| compound | symmetry | method | result |
|---|---|---|---|
| K₂MgPu₃O₁₂ | P1̄ | r2SCAN+U | average Bader charge of K 0.92 e; average Bader charge of Mg 1.78 e; average Bader charge of Pu 2.78 e; average Bader charge of O -1.00 e |
| La₅Y₂In | Fmm2 | r2SCAN meta-GGA | average Bader charge of La 0.17 e; average Bader charge of Y 0.49 e; average Bader charge of In -1.81 e |
| Y6Sb2Te3Se | C2/m | r2SCAN+rVV10 | average Bader charge of Y 1.67 e; average Bader charge of Sb -1.89 e; average Bader charge of Te -1.49 e; average Bader charge of Se -1.78 e |
| Pd₄Sn₃Ge | Pm | r2SCAN meta-GGA | average Bader charge of Pd -0.53 e; average Bader charge of Sn 0.61 e; average Bader charge of Ge 0.30 e |
| ZrTaB₂ | Amm2 | r2SCAN meta-GGA | average Bader charge of Zr 1.50 e; average Bader charge of Ta 0.86 e; average Bader charge of B -1.18 e |
| Pt₃Bi₂Sb | Cmcm | r2SCAN meta-GGA | average Bader charge of Pt -0.70 e; average Bader charge of Bi 0.68 e; average Bader charge of Sb 0.74 e |
| Zr₃GaN | Cmcm | r2SCAN meta-GGA | average Bader charge of Zr 1.25 e; average Bader charge of Ga -1.77 e; average Bader charge of N -1.97 e |
| PbPtCl₆ | R3̄m | r2SCAN+rVV10 | average Bader charge of Pb 1.38 e; average Bader charge of Pt 1.06 e; average Bader charge of Cl -0.41 e |
| RbBaHgBr5 | C2/c | r2SCAN+rVV10 | average Bader charge of Rb 0.87 e; average Bader charge of Ba 1.56 e; average Bader charge of Hg 0.72 e; average Bader charge of Br -0.63 e |
| Zr₃NiAs₂ | Pnma | r2SCAN meta-GGA | average Bader charge of Zr 1.31 e; average Bader charge of Ni -0.82 e; average Bader charge of As -1.56 e |
| ZrNi₁₂ | I4/mmm | r2SCAN meta-GGA | average Bader charge of Zr 1.83 e; average Bader charge of Ni -0.15 e |
| MgHfFe₄ | F4̄3m | r2SCAN meta-GGA | average Bader charge of Mg 1.56 e; average Bader charge of Hf 1.25 e; average Bader charge of Fe -0.70 e |
| CaHf₇O₁₅ | P1 | r2SCAN meta-GGA | average Bader charge of Ca 1.61 e; average Bader charge of Hf 2.73 e; average Bader charge of O -1.38 e |
| Ba₄InSbO₈ | Cmmm | r2SCAN meta-GGA | average Bader charge of Ba 1.55 e; average Bader charge of In 1.93 e; average Bader charge of Sb 3.00 e; average Bader charge of O -1.39 e |
| Er₅Si₃C | P6₃/mcm | r2SCAN meta-GGA | average Bader charge of Er 1.55 e; average Bader charge of Si -1.91 e; average Bader charge of C -2.03 e |
| Na₄Ni₅(PO₄)₂(P₂O₇)₂ | P2₁/c | r2SCAN+U | average Bader charge of Na 0.90 e; average Bader charge of Ni 1.42 e; average Bader charge of P 3.87 e; average Bader charge of O -1.54 e |
| C₂₄H₃₂Cl₄N₈O₂Pt | P1̄ | r2SCAN+rVV10 | average Bader charge of N -0.84 e; average Bader charge of H 0.13 e; average Bader charge of Pt 1.23 e; average Bader charge of C 0.20 e; average Bader charge of O -0.84 e; average Bader charge of Cl -0.45 e |
| Mg₂NiP | Amm2 | r2SCAN meta-GGA | average Bader charge of Mg 1.58 e; average Bader charge of Ni -1.44 e; average Bader charge of P -1.72 e |
| C₇H₅KO₅S | P1̄ | r2SCAN+rVV10 | average Bader charge of K 0.90 e; average Bader charge of H 0.20 e; average Bader charge of C 0.20 e; average Bader charge of O -1.34 e; average Bader charge of S 3.40 e |
| MgCu6Ge2 | P4/mmm | r2SCAN meta-GGA | average Bader charge of Mg 1.64 e; average Bader charge of Cu -0.06 e; average Bader charge of Ge -0.64 e |
| Mg2IrSn | P63/mmc | r2SCAN meta-GGA | average Bader charge of Mg 1.55 e; average Bader charge of Ir -3.02 e; average Bader charge of Sn -0.08 e |
| AcHIBr | R3m | r2SCAN+rVV10 | average Bader charge of Ac 2.04 e; average Bader charge of H -0.67 e; average Bader charge of I -0.65 e; average Bader charge of Br -0.72 e |
| SrRu₃O₁₂ | R3c | r2SCAN meta-GGA | average Bader charge of Sr 1.69 e; average Bader charge of Ru 2.33 e; average Bader charge of O -0.72 e |
| BaMgAu₄Zn₂ | R3̄m | r2SCAN meta-GGA | average Bader charge of Ba 1.31 e; average Bader charge of Mg 1.62 e; average Bader charge of Au -0.97 e; average Bader charge of Zn 0.46 e |